{"formula": "NbMoN2", "sg": "P-6m2", "xc": "PET-MAD-S 1.6 (machine-learned potential)", "stiffness matrix element C44 [GPa]": 146.2}